Calculated properties

Compound & Case & Method & Remark & Result \\
\hline
Si/Ti-terminated Ti$_5$Si$_3$(0001) with adsorbed SiCl$_3$OCH(CH$_3$)$_2$ & - & optB88-vdW//rev-vdW-DF2 & the same calculation in rev-vdW-DF2 missed its lab check; the program warned about an electronic state; some starts fell apart, so it may be short-lived & adsorption energy E$_{ads}$ (negative = bound) -2.61 eV; ΔE$_f$ (references: CH$_4$(g), H$_2$O(g), SiH$_4$(g), HCl(g), H$_2$(g)) -4.04 eV \\
PH$_3$ adsorbed on monolayer WSe$_2$ (freestanding) & coverage 0.66 per nm², intact & HSE06-D3//r2SCAN+rVV10 & not checked against measurements & adsorption energy (negative if bound) -0.31 eV \\
TaCl$_5$/α-Al$_2$O$_3$(0001) adsorption system, fluorinated surface with 15.3 bridging fluorine atoms/nm² & coverage 0.73 per nm², intact & ωB97M-V//r2SCAN+rVV10 & not checked against measurements & adsorption energy (negative if bound) -0.43 eV \\
SiH2(NEt2)2 adsorbed on Si(111), with one CH3 on each top Si atom & coverage 0.65 per nm², intact & ωB97M-V//r2SCAN+rVV10 & not checked against measurements & adsorption energy (negative if bound) -0.64 eV \\
Al(CH$_3$CH(CH$_2$)CH$_3$)2(acac) on Al/Co-terminated CoAl(110) & acac: acetylacetonate & RPBE//rev-vdW-DF2 & the same calculation in rev-vdW-DF2 missed its lab check & adsorption energy E$_{ads}$ (negative = bound) 0.73 eV; ΔE$_{form}$ (ref. Al(s), CH$_4$(g), H$_2$O(g), H$_2$(g)) 11.65 eV \\
benzotriazole adsorbed on Ir(111), with a quarter layer of O in fcc hollows (2×2) & coverage 0.98 per nm², intact & r2SCAN+rVV10 & not checked against measurements & adsorption energy (negative if bound) -1.89 eV \\
Al(CH3CH(CH2)CH3)2(CH3) adsorbed on Al-terminated Al3Ti(110) & - & r2SCAN+rVV10//rev-vdW-DF2 & the same calculation in rev-vdW-DF2 missed its lab check; some starts fell apart, so it may be short-lived & adsorption energy E$_{ads}$ (negative = bound) -1.11 eV; formation energy relative to Al(s), CH$_4$(g) and H$_2$(g) 5.48 eV \\
Al/Ni-terminated NiAl(110) with adsorbed CH$_3$NH$_2$ & - & optB88-vdW//rev-vdW-DF2 & the same calculation in rev-vdW-DF2 missed its lab check & adsorption energy E$_{ads}$ (negative = bound) -1.11 eV; E$_f$ [CH$_4$(g)/NH$_3$(g)/H$_2$(g) reference] -0.08 eV \\
hexafluoroacetylacetone (enol) adsorbed on a free monolayer of MoS2, with one top S in 16 missing & coverage 0.72 per nm², intact & rev-vdW-DF2//r2SCAN+rVV10 & not checked against measurements & adsorption energy (negative if bound) -0.53 eV \\
RuO$_4$ adsorbate on a fluorinated wurtzite-type ZnO(10$\bar{1}$0) slab, 11.9 F atoms/nm² & coverage 0.75 per nm², intact & ωB97M-V//r2SCAN+rVV10 & not checked against measurements; the surface is metastable, as it has a lower form & adsorption energy (negative if bound) -0.39 eV \\
HNMe2 adsorbed on bare monoclinic HfO2(-111) & coverage 0.76 per nm², intact & RPA@PBEsol//r2SCAN+rVV10 & not checked against measurements & adsorption energy (negative if bound) -1.56 eV \\
O$_2$ on Rh(111) & - & r2SCAN+rVV10//rev-vdW-DF2 & the same calculation in rev-vdW-DF2 missed its lab check; some starts fell apart, so it may be short-lived; the slab's lower magnetic state isn't used & adsorption energy E$_{ads}$ (negative = bound) -1.71 eV; formation energy relative to H$_2$O(g) and H$_2$(g) 3.26 eV \\